DFT results

bare TiN(100) slab, (2,4-dimethylpentadienyl)(ethylcyclopentadienyl)ruthenium adsorbed on a full inhibitor layer of bis(dimethylamino)dimethylsilane (bound by SiMe2(NMe2)2 → SiC4H12N* + C2H6N*; 1.1 per nm²), less one molecule per cell,, in-plane cell area 1.78 nm²; transition-state theory on optB88-vdW//r2SCAN+rVV10 (remark: not checked against measurements; its electronic state is in doubt; with estimated vibrations); activation energy of non-dissociative desorption at 250 °C (Arrhenius) 1.17 eV; log10[k_des,mol (s⁻¹)] at 150 °C 4.9; log10[k_des,mol (s⁻¹)] at 250 °C 7.6; log10[k_des,mol (s⁻¹)] at 350 °C 9.4
(10-11)-oriented WAl5 surface [P6322], outer planes as cut: Al/W/Al/W at depths of 0.0/0.3/0.6/0.9 Å; r2SCAN+rVV10//rev-vdW-DF2 (remark: not checked against measurements); surface energy σ (at mid-range chemical potentials) 2.84 J/m^2
interstitial O in non-crystalline Ga-Zn oxide of metal ratio Ga:Zn = 1:1, at a site where it rests at charge 0 as a peroxide ion, with O bonded to Zn at 2.02 Å, Ga at 2.04 Å, Zn at 2.25 Å, and O bonded to Zn at 1.99 Å, Zn at 2.02 Å; HISS (remark: a learned potential made the glass; not checked against measurements, and a related check on crystals missed; a single hole may be bound too weakly; one site in one model); effective electron correlation energy (U) -1.22 eV
TiB2 [P6/mmm], Si on B's site, rich limits set by the pure elements or spontaneous vacancies, ignoring other compounds; DFT-r2SCAN (remark: not checked against measurements; may not be converged with the cell's size); dissolution energy of Si from bulk Si (Ti-rich) 1.50 eV; dissolution energy of Si from bulk Si (B-rich) 3.18 eV
H-covered Si(110), reaction Ga(CH3)3(g) + H* → Ga(CH3)2* + CH4(g) (exchange with a surface group; the two bonds swap partners) at a surface Si atom, 1.25 nm² cell; HSE06-D3(BJ)//r2SCAN+rVV10 with a CCSD(T) cluster correction (remark: not checked against measurements); forward barrier from the adsorbed state 1.53 eV; energy of the activated complex with the isolated reactants taken as zero 1.06 eV; backward activation energy from the adsorbed product complex 2.05 eV; maximum rise in energy from any state to a later one on the full reaction and desorption profile 1.53 eV
β-ZrSi, after r2SCAN structural relaxation, unit cell with c < a < b; r2SCAN + Boltzmann transport with a constant mean free path (remark: this method missed its lab check); 295 K Hall concentration (unsigned, from the mean Hall coefficient) 0.618 ×10²² cm⁻³; Hall mobility μH at 295 K per nanometer of mean free path 4.34 cm2/V·s
zinc blende GaP, Vac_P-Vac_Ga complex, charge -1, spin 1/2, about Cs symmetry, nucleus: Ga with 4 P at 2.36 to 2.39 Å, 6.78 Å from the atom with the most spin; r2SCAN on HSE06 geometries (remark: this charge is never the stable one; the isotropic part lacks core polarization; in a test radical the isotropic part was over 25% off the all-electron value); isotropic hf interaction constant a of ⁶⁹Ga 17.3 MHz; Ga-69 dipolar hyperfine constant A_dip (A∥ = A_iso + 2A_dip) 1.91 MHz
F on O's site in amorphous In-Ga-Zn oxide (In:Ga:Zn = 10:1:1), at an O site originally bonded to Ga at 1.86 Å, In at 2.18 Å, In at 2.24 Å, In at 2.28 Å; DFT-HSE06 (remark: a learned potential made the glass; not checked against measurements; one site in one model; includes a lasting rearrangement of the glass); energy change on filling the oxygen vacancy from ½F2 (charge 0 before and +1 after, Fermi level at the conduction band edge, negative if favourable) -4.86 eV; energy change on filling the oxygen vacancy from ½F2 (charge +2 before and +1 after, Fermi level at the conduction band edge, negative if favourable) -4.47 eV
amorphous Al2O3 with 7.2 OH per nm², reaction [C5HF6O2]* + MoO2Cl2 → Cl* + [C5HF6O2]MoO2Cl at a full inhibitor layer of hexafluoroacetylacetone (enol) (bound by Hhfac + OH* → C5HO2F6* + H2O; 2.7 per nm²), less one molecule per cell,, 1.11 nm² cell, gas at 10 Pa; transition-state theory on r2SCAN+rVV10 (remark: not checked against measurements; from a constrained structure, not a true saddle; one patch of a glass that a learned potential made; the constraint may raise the top; the products lie above the transition state; the slab has a lower form; with estimated vibrations); log10 of the first-order pre-exponential factor for reaction of the adsorbed species in s⁻¹ at 400 °C 13.2; log10 of the rate constant from the adsorbed state in s⁻¹ at 400 °C 3.2
the aqueous cleavage of the Si-O bond of Si(CH2Cl)(OH)2-OSiH3 (a cluster model of a low-k film or a silane's monolayer) by OH⁻, 3 further explicit waters, etchant at 1 mol/L, associative path; PBE0-D3(BJ)/SMD//B3LYP-D4 (remark: this method missed its lab check; the change with temperature is unreliable); lg(k/s⁻¹) per bond from Eyring theory at 80 °C and c(etchant) = 1 mol/L 3.9
isolated neutral In–Tl atom pair, pair energy minus the sum of the isolated-atom energies, lowest state found; scalar-relativistic PBE0 (remark: not checked against measurements); interaction energy at a separation of 0.9 Å 527.3 eV; interaction energy at a separation of 1 Å 336.9 eV; interaction energy at a separation of 1.1 Å 220.2 eV
TiNiGe [Pnma], r2SCAN structure, axes b < a < c; DFT-PBEsol; ρ₀λ product along a (constant mean free path approximation) 160 ×10⁻¹⁶ Ω m²; ρλ along the b axis at constant λ 80.6 ×10⁻¹⁶ Ω m²; ρλ along the c axis at constant λ 126 ×10⁻¹⁶ Ω m²; ρλ product (constant mean free path, from the direction-averaged conductivity) 113 ×10⁻¹⁶ Ω m²
dissociative electron attachment to gas-phase S(OH)2 forming OH⁻ and S(OH); CCSD(T)//ωB97X-D3(BJ) (remark: not checked against measurements); Eth (thermochemical, 0 K) 1.34 eV
wurtzite ZnO alloyed with Mg at 25% of cation sites, where Mg-containing and Mg-free basal cation planes alternate, Zn36Mg12O48 supercell, zero stress; DFT-r2SCAN (remark: not checked against measurements); thickness coupling coefficient kt² 10.7 %
one Sb atom on suspended single-layer 1H-WS2 with two vertically aligned S vacancies, one per face, relaxed adsorbed position, 79 atoms per periodic cell of the sheet; r2SCAN+rVV10; HOMO level, with the atom-side vacuum level as zero -5.69 eV; ε_LUMO relative to E_vac on the atom's side -5.34 eV
amorphous indium gallium zinc oxide with an atomic ratio of In:Ga:Zn = 2:1:1, In atom (neighbours O at 2.10, 2.15, 2.19, 2.38 and 2.56 Å; H at 1.90 Å; nearest metal In at 3.02 Å; 1.9 Å from the defect) at interstitial H (charge -1; as H on metal; nearest metals In at 1.9 Å, In at 2.0 Å, Ga at 3.2 Å, Ga at 3.3 Å and In at 3.3 Å); DFT-r2SCAN (remark: not checked against measurements; a learned potential made the glass; usually not the lowest form at this charge; without the cell's charged background, about 0.2 eV higher per unit of positive charge; with the core hole its sign may differ); initial-state ΔBE(In 1s) vs. the In mean in the defect-free film 0.39 eV; initial-state In 1s core-level shift (CLS) from the same atom's binding energy in the pristine structure -0.10 eV